TiHfNbC3 [I4mm], (110) surface, 4.5 Å film by r2SCAN meta-GGA -> surface energy per unit area 1.85 J/m²
Ta2V2C3(001) [No. 12], 14.9 Å film by r2SCAN meta-GGA -> computed energy gap 0.00 eV
Au3Ag9Sn4 [No. 156] by r2SCAN meta-GGA -> unit-cell parameter a 3.070 angstrom, cell length c 38.27 angstrom
Cr3Al4 [I4/mmm] by r2SCAN meta-GGA -> D(E) averaged from about 0.4 eV below to about 0.4 eV above E_F 0.392 states/eV per atom, spin polarisation near the Fermi level -17.44 %, largest local spin magnetic moment μ_spin 2.198 Bohr magnetons